Simulation summary

compound; symmetry; functional; result
Ca3NiTiO6; R-3c; r2SCAN+U; "calcium phonon band centre 220 1/cm; nickel phonon band centre 169 1/cm; titanium phonon band centre 323 1/cm; oxygen phonon band centre 388 1/cm"
Ca2GaIrO6; P21/c; r²SCAN; "calcium phonon band centre 214 1/cm; gallium phonon band centre 216 1/cm; iridium phonon band centre 200 1/cm; oxygen phonon band centre 418 1/cm"
PtSe2F; P-1; r2SCAN+rVV10; "platinum phonon band centre 134 1/cm; selenium phonon band centre 181 1/cm; fluorine phonon band centre 235 1/cm"
HoCo3B2; P6/mmm; r²SCAN; "holmium phonon band centre 118 1/cm; cobalt phonon band centre 240 1/cm; boron phonon band centre 511 1/cm"
CaSc2O4; Pnma; r²SCAN; "calcium phonon band centre 220 1/cm; scandium phonon band centre 290 1/cm; oxygen phonon band centre 411 1/cm"
Hg(NH2)Cl; Pmma; r2SCAN+rVV10; "mercury phonon band centre 80 1/cm; nitrogen phonon band centre 617 1/cm; hydrogen phonon band centre 1723 1/cm; chlorine phonon band centre 120 1/cm"
La2AgGaS5; Cmc21; r²SCAN; "silver phonon band centre 65 1/cm; lanthanum phonon band centre 104 1/cm; gallium phonon band centre 172 1/cm; sulfur phonon band centre 224 1/cm"
thenardite-type Cd2SiO4; -; r²SCAN; "cadmium phonon band centre 127 1/cm; silicon phonon band centre 570 1/cm; oxygen phonon band centre 460 1/cm"
LiSr3SbO6; R-3c; r²SCAN; "lithium phonon band centre 259 1/cm; strontium phonon band centre 147 1/cm; antimony phonon band centre 246 1/cm; oxygen phonon band centre 383 1/cm"
CuC4ONH7Cl; C2/m; r2SCAN+rVV10; "nitrogen phonon band centre 789 1/cm; hydrogen phonon band centre 1690 1/cm; copper phonon band centre 156 1/cm; carbon phonon band centre 788 1/cm; oxygen phonon band centre 427 1/cm; chlorine phonon band centre 158 1/cm"
Rb2BaPt2(CN)8; P4/mmm; r²SCAN; "rubidium phonon band centre 60 1/cm; barium phonon band centre 88 1/cm; platinum phonon band centre 121 1/cm; carbon phonon band centre 733 1/cm; nitrogen phonon band centre 513 1/cm"
Zn3As2O6; Pbam; r²SCAN; "zinc phonon band centre 185 1/cm; arsenic phonon band centre 241 1/cm; oxygen phonon band centre 443 1/cm"
MgSiF6; R-3; r²SCAN; "magnesium phonon band centre 342 1/cm; silicon phonon band centre 574 1/cm; fluorine phonon band centre 369 1/cm"
scheelite-type NaIO4; -; r²SCAN; "sodium phonon band centre 144 1/cm; iodine phonon band centre 230 1/cm; oxygen phonon band centre 419 1/cm"
MgCuAs; P4/nmm; r²SCAN; "magnesium phonon band centre 206 1/cm; copper phonon band centre 108 1/cm; arsenic phonon band centre 153 1/cm"
MgCdS2; Pna21; r²SCAN; "magnesium phonon band centre 259 1/cm; cadmium phonon band centre 98 1/cm; sulfur phonon band centre 242 1/cm"
K2VAs2; Ibam; r2SCAN+rVV10; "DOS-weighted average phonon frequency ω_av 146 1/cm; Debye temperature θ_D from the average phonon frequency 281 K; max. phononic bandgap width 12 1/cm; vibrational zero-point energy 27.2 meV per atom; specific heat capacity at constant volume c_V (T = 298 K) 0.424 J/g·K"
InAsO4; I41/amd; r²SCAN; "indium phonon band centre 160 1/cm; arsenic phonon band centre 334 1/cm; oxygen phonon band centre 459 1/cm"
CdAlSbS; R3m; r2SCAN+rVV10; "cadmium phonon band centre 92 1/cm; aluminum phonon band centre 301 1/cm; antimony phonon band centre 125 1/cm; sulfur phonon band centre 238 1/cm"
inverse spinel NiFe2O4; Imma; r2SCAN+U; "nickel phonon band centre 234 1/cm; iron phonon band centre 259 1/cm; oxygen phonon band centre 447 1/cm"
Ba2FeSbS5; Pnma; r2SCAN+rVV10; "barium phonon band centre 83 1/cm; iron phonon band centre 218 1/cm; antimony phonon band centre 112 1/cm; sulfur phonon band centre 212 1/cm"
FeCo2B; Pnma; r²SCAN; "iron phonon band centre 210 1/cm; cobalt phonon band centre 227 1/cm; boron phonon band centre 507 1/cm"
KCaBr3; Pnma; r2SCAN+rVV10; "potassium phonon band centre 101 1/cm; calcium phonon band centre 180 1/cm; bromine phonon band centre 86 1/cm"
LaCu3Rh4O12; Im-3; r²SCAN; "lanthanum phonon band centre 132 1/cm; copper phonon band centre 260 1/cm; rhodium phonon band centre 239 1/cm; oxygen phonon band centre 455 1/cm"
KSbO2; C2/c; r²SCAN; "potassium phonon band centre 128 1/cm; antimony phonon band centre 161 1/cm; oxygen phonon band centre 382 1/cm"
NaFeMo2O8; C2/c; r2SCAN+U; "sodium phonon band centre 156 1/cm; iron phonon band centre 241 1/cm; molybdenum phonon band centre 294 1/cm; oxygen phonon band centre 434 1/cm"
Co20Al3B6; Fm-3m; r²SCAN; "cobalt phonon band centre 225 1/cm; aluminum phonon band centre 274 1/cm; boron phonon band centre 509 1/cm"
SrScIrO6; P312; r²SCAN; "strontium phonon band centre 119 1/cm; scandium phonon band centre 237 1/cm; iridium phonon band centre 191 1/cm; oxygen phonon band centre 417 1/cm"
GaCrSe3; Pnma; r²SCAN; "gallium phonon band centre 180 1/cm; chromium phonon band centre 219 1/cm; selenium phonon band centre 155 1/cm"
LiHoGe; P-62m; r²SCAN; "lithium phonon band centre 361 1/cm; holmium phonon band centre 97 1/cm; germanium phonon band centre 149 1/cm"
Ba3Ag2S4; C2/m; r2SCAN+rVV10; "silver phonon band centre 73 1/cm; barium phonon band centre 89 1/cm; sulfur phonon band centre 195 1/cm"
LaMg2Pd; Cmcm; r²SCAN; "lanthanum phonon band centre 83 1/cm; magnesium phonon band centre 207 1/cm; palladium phonon band centre 89 1/cm"